{"formula": "pristine monoclinic HfO2(001)", "case": "Cl atom (bonded to 2 Hf of the surface) of reacted TaCl5 (split into Cl4Ta (on Hf and O) and Cl (on Hf)), adsorbed at a surface density of 0.95 × 10¹⁴ per cm²", "xc": "r2SCAN on r2SCAN+rVV10 geometries", "remark": "the surface is metastable, as it has a lower form; other products may be lower", "ground-state QTAIM charge of Cl [e]": -0.70, "Q_Bader of Cl (final state, incl. core-hole charge) [e]": 0.01, "screening electrons gained by the adsorbate with the core hole (Bader count, which overstates charge transfer)": 0.19}